{"compound": "substitutional Mo at the Co site 0.9 Å below the Co/Si-terminated CoSi(100) surface", "method": "BEEF-vdW on rescaled rev-vdW-DF2 geometries", "remark": "the same calculation in rev-vdW-DF2 missed its lab check on pure metals", "energy change on moving the impurity to this site from an equivalent site 4.3 Å below the surface [eV]": -0.80}
{"compound": "CdTe", "space_group": "F-43m, no. 216", "system": "Be replacing Cd at the coherent twin interface with (111) twin plane, rotation twin, q = 0", "method": "r2SCAN", "remark": "not checked against measurements", "segregation energy at the site closest to the fault plane (negative = bound) [eV]": 0.020, "minimum segregation energy among sites near the fault, negative if attractive [eV]": -0.002, "Δγ per 1% of sites (dilute random solution estimate) [mJ/m²]": 0.1}
{"compound": "SiC", "space_group": "P6₃mc, no. 186", "system": "Se_Si at the (4,4) quadruple Shockley stacking fault (4SSF) on (0001), 4H polytype, Zhdanov notation read towards the Si face, charge state 0", "method": "PBEsol on rescaled r2SCAN geometries (VASP)", "remark": "not checked against measurements; a lower structure may be missing", "segregation energy at the site closest to the fault plane (relative to the bulk cubic site, negative if bound) [eV]": 0.277, "E_seg at the lowest-energy site near the fault (referenced to the cubic site in the bulk, negative means bound) [eV]": -0.038}
{"compound": "InP", "space_group": "F-43m, no. 216", "system": "Sn substituting for P at an intrinsic stacking fault (ISF) on (111), q = -1", "method": "HSE06 on r2SCAN geometries (VASP)", "remark": "not checked against measurements; uncertain by about 0.005 eV from the potential step across the fault", "dopant segregation energy at the site closest to the fault plane, taken from the side of the polar fault with the lower dopant energy, negative values meaning segregation is favored [eV]": 0.018, "dopant segregation energy at the most favorable site near the fault, taken from the side of the polar fault with the lower dopant energy, negative values meaning segregation is favored [eV]": 0.004}